Q: What does DFT (r2SCAN) give for a neutral Rh interstitial in La2Rh4AuAs3 (P-4m2) (30-atom cell)?
A: The maximum atomic displacement in the host lattice is 1.349 Å.

Task: estimate the DFT (r2SCAN) result for a neutral lithium interstitial defect in ScAuO3 (#65) (30-atom simulation cell).
Answer: maximum atomic displacement in the host lattice 0.249 Å

Q: What does DFT (r2SCAN) give for a neutral Ta-on-Hf antisite (site 1 of 2) in Hf2Ta3Mo3C8 (P1) (32-atom cell) (remark: doubtful: the cells may differ in a second way, such as a distortion that only some of them made, so their differences needn't come from the stated change)?
A: The maximum atomic displacement in the host lattice is 0.135 Å.

Q: What does DFT (r2SCAN) give for a neutral helium interstitial defect in RuCoPbO6 (#149) (27-atom simulation cell)?
A: The maximum atomic displacement in the host lattice is 0.089 Å.

Q: What does DFT (r2SCAN) give for a neutral carbon interstitial defect in Hf3PtCu2Zn3 (#157) (27-atom simulation cell)?
A: The maximum atomic displacement in the host lattice is 0.173 Å.

Task: estimate the DFT (r2SCAN) result for a neutral hydrogen interstitial defect in Ru6Pt (#12) (35-atom simulation cell).
Answer: maximum atomic displacement in the host lattice 0.053 Å

Q: What does DFT (r2SCAN) give for a neutral native copper interstitial in La2Ir4CuGa3 (#115) (30-atom simulation cell)?
A: The maximum atomic displacement in the host lattice is 0.460 Å.

Task: estimate the DFT (PBEsol) result for a neutral native carbon interstitial in HfZr4C5 (#139) (50-atom simulation cell).
Answer: maximum atomic displacement in the host lattice 0.349 Å

Q: What does DFT (r2SCAN) give for a neutral carbon interstitial defect in Ag12Zn3Al (#123) (32-atom simulation cell)?
A: The maximum atomic displacement in the host lattice is 0.133 Å.

Q: What does DFT (r2SCAN) give for a neutral germanium vacancy (site 9 of 11) in Sn4Ge11Si (#156) (48-atom simulation cell)?
A: The maximum atomic displacement in the host lattice is 2.043 Å.

Q: What does DFT (r2SCAN) give for a neutral In interstitial in In3Ga3AsSb5 (Cm) (36-atom cell)?
A: The maximum atomic displacement in the host lattice is 0.280 Å.

Task: estimate the DFT (r2SCAN) result for a neutral hydrogen interstitial defect in Y4ZnN3 (#194) (48-atom simulation cell).
Answer: maximum atomic displacement in the host lattice 0.092 Å